First-principles data

| compound | space group | system | method | remark | result |
|---|---|---|---|---|---|
| monoclinic aluminum niobate | C2/m | +1.5% [010] uniaxial strain | HSE06 | - | cell volume per atom 11.8 Å3/atom |
| Sc-Cu-Sn compound Sc2Cu2Sn | P4/mbm | - | LAK | - | cell volume per atom 18.6 Å3/atom |
| Cd4ZnHgSe5Te | Cm | +1.5% uniaxial strain along [001] | PET-OMat-S (machine-learned potential) | - | strain-induced change in total energy 0.854 meV atom⁻¹; uniaxial normal stress (compression negative) 0.605 GPa |
| Sr3Ta2HfO9 | P-3m1 | - | revTPSS | - | ΔHf -3.04 eV atom⁻¹ |
| Y-Ni-In compound YNiIn | Pnma | - | r²SCAN | - | calculated band gap 0.00 eV |
| Ir-Ni compound Ir8Ni | I4/mmm | - | r²SCAN | - | reflectivity R(λ = 589 nm) 75.56 %; optical constant n at 589 nm 2.993; optical constant n at 193 nm 0.896 |
| Li3NbS2Se2 | Cmm2 | - | PBEsol | - | polycrystalline shear modulus in the Voigt-Reuss-Hill approximation 5.86 GPa; VRH Young's modulus 14.89 GPa; Poisson's ratio (Hill) 0.270; vL (polycrystal) 2.753 km/s; polycrystalline transverse sound velocity 1.545 km/s |
| Sr-Au-In compound SrAuIn3 | I4mm | - | TM | doubtful: it includes the strain energy of another functional's geometry | ΔHf -0.43 eV atom⁻¹ |